First-principles data

Task: estimate the RPBE//rev-vdW-DF2 result for CH3OH* → CH2OH* + H* on Mo(110) precovered with 2.9 (CH3)3CN/nm² (1.75 nm² cell) (remark: the reactant is unbound in this method, so this means little).
Answer: forward activation barrier from the adsorbed reactant 0.97 eV